titanium nitride in P6₃/mmc, No. 194, (101̄0) facet, 5.0 Å thick layer; GGA-PBEsol; surface energy per unit area: 2.36 J/m2
silver carbonate in P2₁/m, No. 11, (001) facet, 14.8 Å thick layer; GGA-PBEsol; surface energy per unit area: 0.41 J/m2
Hf3As2S3 in P-62m, (10-10) surface, 12.4 Å film; PET-OMat-S (machine-learned potential); surface energy per unit area: 1.22 J/m2
Ge2 Ni1 Ru1 in P2₁, No. 4, (100) facet, 14.3 Å thick layer; r²SCAN (remark: doubtful: it includes the strain energy of another functional's geometry); surface energy per unit area: 1.57 J/m2
MnNiAl2 in P4/mmm, (110) surface, 7.9 Å film; GGA-PBEsol (remark: doubtful: it includes the strain energy of another functional's geometry); surface energy per unit area: 2.02 J/m2
D023 TiAl3 in I4/mmm, (100) surface, 5.8 Å film; r²SCAN; surface energy per unit area: 1.86 J/m2
C1 Ge3 in P3m1, No. 156, (112̄0) facet, 7.2 Å thick layer; GGA-PBEsol; surface energy per unit area: 0.48 J/m2
Cd1 Mg2 O3 in Immm, No. 71, (010) facet, 4.5 Å thick layer; MACE-MPA-0 (machine-learned potential); surface energy per unit area: 0.57 J/m2
La1 O8 Si2 Ta1 in I4̄m2, No. 119, (100) facet, 3.4 Å thick layer; r²SCAN; surface energy per unit area: 0.95 J/m2
B2 IrGa, (110) facet, 6.5 Å thick layer; r²SCAN (remark: doubtful: it includes the strain energy of another functional's geometry); surface energy per unit area: 1.45 J/m2
K1 La1 O6 Ti2 in I4̄2m, No. 121, (100) facet, 8.2 Å thick layer; MACE-MPA-0 (machine-learned potential); surface energy per unit area: 0.79 J/m2
Al2 C1 Te1 in R3m, No. 160, (112̄0) facet, 3.6 Å thick layer; GGA-PBEsol; surface energy per unit area: 0.56 J/m2
B2 MgLa in Pm3̄m, No. 221, (110) facet, 16.8 Å thick layer; GGA-PBE; surface energy per unit area: 0.80 J/m2
orthorhombic palladium monosilicide, (001) facet, 9.1 Å thick layer; optB88-vdW; surface energy per unit area: 1.66 J/m2
ordered AlAs₀.₅Sb₀.₅ in R3m, No. 160, (112̄0) facet, 6.2 Å thick layer; PET-MAD-S 1.6+D3(BJ) (machine-learned potential); surface energy per unit area: 0.83 J/m2
Ge1 Nb1 Si1 Ti1 in Cm, No. 8, (010) facet, 7.2 Å thick layer; GGA-PBE; surface energy per unit area: 1.66 J/m2
Ge2 Si2 Ta1 Ti1 in C2, No. 5, (100) facet, 6.4 Å thick layer; GGA-PBEsol; surface energy per unit area: 1.96 J/m2
ordered Hf₀.₅Zr₀.₅Si in Pmc2₁, No. 26, (010) facet, 5.2 Å thick layer; r²SCAN (remark: doubtful: it includes the strain energy of another functional's geometry); surface energy per unit area: 2.39 J/m2
tantalum disilicide in I4/mmm, No. 139, (100) facet, 9.8 Å thick layer; GGA-PBEsol (remark: doubtful: it includes the strain energy of another functional's geometry); surface energy per unit area: 2.71 J/m2
Ir1 Mo1 O5 in Amm2, No. 38, (010) facet, 9.8 Å thick layer; PET-MAD-S 1.6 (machine-learned potential); surface energy per unit area: 0.85 J/m2
Pt1 Se1 Te1 in P3m1, No. 156, (112̄0) facet, 9.8 Å thick layer; PET-MAD-S 1.6 (machine-learned potential); surface energy per unit area: 0.97 J/m2
Al1 Si1 Y1 in Cmcm, No. 63, (110) facet, 3.7 Å thick layer; PET-OMat-S (machine-learned potential); surface energy per unit area: 1.30 J/m2
tungsten digermanide in I4/mmm, No. 139, (100) facet, 5.0 Å thick layer; GGA-PBEsol; surface energy per unit area: 1.94 J/m2
Pt2GeSi in P21/m, (010) surface, 3.7 Å film; GGA-PBE; surface energy per unit area: 0.86 J/m2
nickel disilicide in Fm3̄m, No. 225, (111) facet, 6.3 Å thick layer; r²SCAN (remark: doubtful: it includes the strain energy of another functional's geometry); surface energy per unit area: 1.17 J/m2
Bi1 In1 Ni2 in Pmn2₁, No. 31, (100) facet, 4.1 Å thick layer; GGA-PBE; surface energy per unit area: 0.63 J/m2
As2 Ni2 Sr1 in I4/mmm, No. 139, (100) facet, 8.3 Å thick layer; SevenNet-l3i5 (machine-learned potential); surface energy per unit area: 0.71 J/m2
bismuth oxyselenide in I4/mmm, No. 139, (101) facet, 11.1 Å thick layer; MACE-MPA-0 (machine-learned potential); surface energy per unit area: 0.37 J/m2
titanium monosilicide in Cmmm, No. 65, (010) facet, 6.2 Å thick layer; LDA (VWN) (remark: doubtful: it includes the strain energy of another functional's geometry); surface energy per unit area: 1.47 J/m2
B2 V3 in P4/mbm, No. 127, (100) facet, 8.6 Å thick layer; PET-OMAD-S (machine-learned potential); surface energy per unit area: 3.95 J/m2
C4 Hf1 Mo1 Zr2 in Cm, No. 8, (010) facet, 4.9 Å thick layer; PET-OMAD-S (machine-learned potential); surface energy per unit area: 3.31 J/m2
ordered Hg₀.₅Zn₀.₅Se₀.₅Te₀.₅ in R3m, No. 160, (112̄0) facet, 6.5 Å thick layer; rSCAN (remark: doubtful: it includes the strain energy of another functional's geometry); surface energy per unit area: 0.27 J/m2